First-principles data

- hexagonal La2O3 [P-3m1], interstitial N: DD-RSH-CAM (remark: a lower state may be missing; the guest may have taken a host atom's site; a further charge may be stable; this method missed its lab check) lower limit of the stable charge states -3 e
- bare Cu(111), full inhibitor layer of FC6H4NH2 (bound by FC6H4NH2 → C6H5NF* + ½ H2), 1.48 nm² cell, 5.4 molecules per nm²: r2SCAN+rVV10 (remark: the full layer is unfavourable at 200 °C and 100 Pa) electron work function 5.11 eV
- InGaZnO4 in a low-density amorphous state at 5.24 g/cm³, O atom (bonded to 2 In and 1 Zn; 2.39 Å from the defect) at interstitial H (charge +1; as a hydroxyl; nearest metals Ga at 2.3 Å, Zn at 2.6 Å, In at 2.6 Å, Zn at 3.1 Å and Zn at 3.4 Å): DFT-r2SCAN (remark: such values missed their lab check; a learned potential made the glass) ¹⁷O QCC (C_Q) 2.26 MHz, ηQ 0.86
- bare GaN (10-10) substrate, O atom (in Cl2MoO2; bonded to Mo, and to Ga of the surface) of reacted MoO2Cl2 (split into ClMoO2 (on Ga and N) and Cl (on Ga)), at a coverage of 1.01/nm²: HSE06 ΔSCF on r2SCAN+rVV10 geometries (remark: not checked against measurements; other products may be lower; less sure, as electrons probably drifted into a level that the hole pulls down) O 1s core-electron binding energy shift (ΔCEBE) relative to O bound to Mo in an isolated MoO2Cl2 molecule -2.24 eV
- atomic H coadsorbed with 10.8 preadsorbed F atoms per nm² on Mo(321), 1.11 nm² surface supercell: rev-vdW-DF2 (remark: this method missed its lab check on clean surfaces) reaction energy of formation from gaseous H2 -0.27 eV, ΔE_ads relative to the clean surface (positive = weaker adsorption) 0.50 eV
- the gas-phase dissociative ionization e⁻ + HfCl4(thf) → HfCl3(thf) + Cl⁺ + 2 e⁻, thf: tetrahydrofuran: ωB97M-V//ωB97X-D3(BJ) (remark: not checked against measurements) thermochemical threshold Eth(0 K) 18.16 eV
- reaction Ni(tmeda)Cl2* → Ni(CH3N(CH3)CH2CHN(CH3)CH3)Cl2* + H* on Al/Ni-terminated NiAl(110), tmeda: tetramethylethylenediamine: optB88-vdW//rev-vdW-DF2 (remark: the same calculation in rev-vdW-DF2 missed its lab check) barrier height from the adsorbed reactant to the transition state 2.28 eV, TS energy vs. gas-phase reactant 0.51 eV
- the gas-phase dissociation SbH2(SiH3)⁻ → SbH(SiH3)⁻ + H: ωB97M-V//ωB97X-D3(BJ) (remark: not checked against measurements; the ion is at best metastable) 0 K dissociation energy 0.91 eV
- SiI3N(C(CH3)(NCH3))(CH3) adsorbate on Ni–Si-terminated NiSi(111): r2SCAN+rVV10//rev-vdW-DF2 (remark: the same calculation in rev-vdW-DF2 missed its lab check on binding energies; a lower, chelated state may have been missed; some starts fell apart, so it may be short-lived) harmonic Gibbs free energy of adsorption at 10 Pa and 200 °C 0.24 eV, harmonic Gibbs free energy of adsorption at 10 Pa and 300 °C 0.59 eV, harmonic Gibbs free energy of adsorption at 10 Pa and 400 °C 0.93 eV
- amorphous In-Zn oxide (In:Zn = 1:2), O atom (bonded to 2 In and 2 Zn; 2.85 Å from the defect) (the higher in coupling of 2 such) at an O vacancy holding two H (charge 0; as two H on metals; the missing O was bonded to 4 In; nearest metals In at 2.3 Å, In at 2.6 Å, In at 2.6 Å, In at 2.8 Å and Zn at 3.0 Å): LAK on r2SCAN geometries (remark: such values missed their lab check; a learned potential made the glass) ¹⁷O QCC (C_Q) 2.72 MHz
- gas-phase reaction HfI4 + Si(OOH)(OSiH3)3 → Hf(OOSi(OSiH3)3)I3 + HI, second reactant: a molecular model of a hydroperoxide; surface modeled: silica: transition-state theory with Eckart tunneling on PW6B95-D3(BJ)//ωB97X-D3(BJ) (remark: not checked against measurements; another of the model's groups binds in the highest saddle, which may lie too low; overstated, as the saddle lies below the reactants) log10 rate constant (cm3 molecule-1 s-1, 100 °C, high-P limit) -12.7, log10 rate constant (cm3 molecule-1 s-1, 200 °C, high-P limit) -13.6, log10 rate constant (cm3 molecule-1 s-1, 300 °C, high-P limit) -14.1, log10 rate constant (cm3 molecule-1 s-1, 400 °C, high-P limit) -14.5
- reaction of Si(OH)3-N(SiH3)2 (Si3N4 cluster model) with two HF in water to break the Si–N bond, 1 M pre-complexed etchant, +3 explicit H2O, associative route: ωB97M-V/C-PCM//B3LYP-D4 (remark: this method missed its lab check; the change with temperature is unreliable; ωB97M-V's Si-N barriers are far below those from measured etch rates) log10 of the pseudo-first-order Eyring rate constant per bond in s⁻¹ at 80 °C and 1 mol/L preassociated etchant 0.3